First-principles data

With r²SCAN, we obtain for Zr substituting for Sr in SrPdAgSi2 (space group I-4m2) (1 in 5) a substitution energy of 0.34 eV.
With vdW-DF3-opt2, we obtain for a chlorine substitutional on sulfur (Cl_S) (6-fold site) in La3NOS2 (space group C2/m, #12) (1 out of 8) (remark: doubtful: it includes the strain energy of another functional's geometry) a substitution energy of 0.41 eV.
Calculations on a ruthenium substitutional on zinc (Ru_Zn) in stannite-type Cu2ZnSnS4 (1 out of 5) with r2SCAN+rVV10 yield a substitution energy of 2.84 eV.
With PET-OMat-S (machine-learned potential), we obtain for a gold substitutional on magnesium (Au_Mg) in magnesium carbide MgC2 (space group P4_2/mnm, #136) (1 out of 16) a substitution energy of 3.03 eV.
With HSE06, we obtain for a cadmium substitutional on indium (Cd_In) (site 3 of 3) in Ni-In compound NiIn6 (space group P4/mmm, #123) (1 out of 24) (remark: doubtful: the cells may differ in a second way, such as a distortion that only some of them made, so their differences needn't come from the stated change) a substitution energy of 0.05 eV.
Calculations on a tantalum substitutional on molybdenum (Ta_Mo) (8-fold site) in Nb-Mo-Ru compound Nb4Mo3Ru7 (space group P2/m, #10) (1 out of 6) with HSE06 yield a substitution energy of -1.57 eV.
With PBEsol, we obtain for a gallium substitutional on tin (Ga_Sn) (9-fold site) in Ca-Ni-Sn compound Ca3Ni2Sn4 (space group C2/m, #12) (1 out of 16) a substitution energy of 0.01 eV.
With HSE06, we obtain for Bi substituting for Sb in Cu3SbTe4 (space group Pmn21) (1 in 4) (remark: doubtful: it includes the strain energy of another functional's geometry) a substitution energy of 0.27 eV.
Calculations on a mercury substitutional on antimony (Hg_Sb) in paraelectric SbSI (1 out of 8) with HSE06+D3(BJ) (remark: doubtful: the run may have ended in a false, metastable or unconverged electronic or spin state) yield a substitution energy of 2.02 eV.
Calculations on a boron substitutional on carbon (B_C) (site 4 of 6) in Sn3Si5C6Ge2 (space group P1, #1) (1 out of 12) with SevenNet-0 (machine-learned potential) yield a substitution energy of 0.08 eV.
With r2SCAN+rVV10, we obtain for a chromium substitutional on manganese (Cr_Mn) in vanadium manganese gallium carbide V3MnGa2C2 (space group P3m1, #156) (1 out of 4) (remark: doubtful: it includes the strain energy of another functional's geometry) a substitution energy of 0.25 eV.
With SOGGA, we obtain for a phosphorus substitutional on carbon (P_C) (next to 3 Ti and 3 Zr) in zirconium titanium vanadium carbide Zr2Ti2VC5 (space group R-3m, #166) (1 out of 20) a substitution energy of 0.46 eV.